DFT results

According to hybrid DFT (HSE06), a (100)-oriented surface of intermetallic Ag7Cu (Cmmm, No. 65) (19.4 Å thick film) has an electron work function of 4.14 eV. At the optB88-vdW level, the point defect N_i (q = 0) in scandium platinum telluride (Sc6PtTe2) (P31m, No. 157) (simulation box of 27 atoms) shows a mean density of states in a window of roughly ±0.4 eV centred on E_F of 0.977 states/eV per atom. At the DFT (r2SCAN) level, Pt7Au2 (P-31m) shows a formation enthalpy of 0.04 eV/atom. According to DFT (PBEsol), Ga substituting for B (site 3 of 3) in GdB4 (P4/mbm) (1 in 32) has a mean density of states in a window of roughly ±0.4 eV centred on E_F of 0.189 states/eV per atom, a degree of spin polarisation around E_F of -33.20 %, a total spin moment per cell of 55.39 μB and a largest atomic spin magnetic moment of 6.890 μB. At the DFT (r2SCAN) level, the point defect Ge_Al (next to 4 P) in Al6P5As (C222, No. 21) (8.33% Ge substitution) shows a lattice constant a of 5.534 Å, a unit cell dimension b of 16.43 Å, a c of 5.529 Å, an average nearest-neighbor distance at the 4-coordinate dopant site of 2.409 Å and a ΔV/V (per-atom volumes) of 0.101 %. At the DFT (r2SCAN) level, iron cobalt nickel germanide (Fe2CoNiGe8) (Immm, No. 71) shows a calculated density of 6.696 g cm⁻³, a mean nearest-neighbour (NN) spacing of 2.294 Å, a lattice constant a of 6.182 Å, a unit cell dimension b of 8.061 Å, a c of 8.066 Å and an avg. distance from Co to its 6 NNs of 2.301 Å. At the DFT (r2SCAN) level, the point defect C_i (q = 0) in titanium vanadium tungsten nitride (TiVW4N6) (Pm, No. 6) (simulation box of 24 atoms) shows a largest displacement of a host atom of 0.690 Å. At the DFT (r2SCAN) level, Ta12Ag2Ir13 (Cm) (close pair) shows a minimum Ag–Ag separation of 2.756 Å. According to rVV10, a sheet of SnSb3Te6 (Cm) (1 layer) has an electron work function of 5.07 eV. According to rigid-ion Morse (force field), a (100)-oriented surface of calcium metagermanate perovskite (Pnma, No. 62) (8.0 Å thick film) has a surface energy σ of 1.87 J m-2. According to DFT (r2SCAN), Mg6GaSn (P4/mmm) has a mean density of states in a window of roughly ±0.4 eV centred on E_F of 0.350 states/eV per atom. According to HSEsol+SOC, cesium tetrafluoroarsenate(III) (C2, No. 5) (remark: doubtful) has a reciprocal of the direction-averaged inverse hole effective mass of 5.356 mₑ. At the DFT (PBEsol) level, samarium molybdenum carbide (Sm2Mo2C3) (C2/m, No. 12) shows a formation enthalpy of -0.19 eV/atom. At the DFT (PBEsol) level, a (11-20)-oriented surface of Na5HCl4 (R-3m, No. 166) (3.9 Å thick film) shows an electron affinity of 1.74 eV. According to DFT (PBEsol), the point defect V_Al (q = 0) (site 5 of 6) in intermetallic Ru3IrCu2Al6 (P4mm, No. 99) (simulation box of 48 atoms) has a mean density of states in a window of roughly ±0.4 eV centred on E_F of 0.457 states/eV per atom. According to DFT (PBEsol), a neutral O interstitial in SnPt3SSe7 (P3m1) (48-atom cell) has a mean density of states in a window of roughly ±0.4 eV centred on E_F of 0.169 states/eV per atom. According to hybrid DFT (HSE06), the (111) surface of ceria (CeO2) (Fm-3m) (6.2 Å film) has a mean nearest-neighbour (NN) spacing of 2.279 Å, a separation of the film's two opposite outermost atomic planes of 4.560 Å and a shortest interatomic distance d_min of 2.256 Å. According to TASK, Rb2TeCl4I2 (I4/m, No. 87) has an electron effective mass m* of 0.95 mₑ. At the hybrid DFT (HSE06) level, SrInN (P4/nmm) shows a mean density of states in a window of roughly ±0.4 eV centred on E_F of 0.115 states/eV per atom. According to DFT (PBEsol), a (10-10)-oriented surface of intermetallic Au5Ag (P-62m, No. 189) (8.6 Å thick film) has an electron work function of 5.11 eV. According to rev-vdW-DF2, intermetallic RuPtZnAl (F-43m, No. 216) has a mean density of states in a window of roughly ±0.2 eV centred on E_F of 0.295 states/eV per atom and a ⟨v_F⟩ of 7.789 10⁵ m/s. According to MACE-MPA-0 (machine-learned potential), the (001) surface of CoNi2Al2 (I4/mmm) (7.2 Å film) has a surface energy σ of 2.86 J m-2. According to DFT (r2SCAN), the point defect V_Te (q = 0) (3-fold site) in rubidium telluride (Rb2Te5) (C2/m, No. 12) (simulation box of 28 atoms) has a calculated largest spacing between adjacent energy levels near the Fermi level of 0.781 eV and a calculated ε(lowest unoccupied) − ε(highest occupied) of 0.781 eV. At the DFT (PBEsol) level, a (11-20)-oriented surface of InAl2PSb2 (P3m1, No. 156) (4.3 Å thick film) shows an electron affinity of 3.74 eV.